amorphous 78.8HfO2-17.6SiO2-3.6Al2O3 (mol%) / r2SCAN+rVV10 (remark: a learned potential made the glass; this method failed its lab check; its conductivities tend to be low) / Allen-Feldman thermal conductivity at 300 K 0.749 W/(m K) / thermal diffusivity at 300 K 0.312 mm²/s
amorphous Ge27Si5Se47Te21 / r2SCAN+rVV10 (remark: a learned potential made the glass; this method failed its lab check; its conductivities tend to be low) / Allen-Feldman thermal conductivity at 300 K 0.135 W/(m K) / thermal diffusivity at 300 K 0.112 mm²/s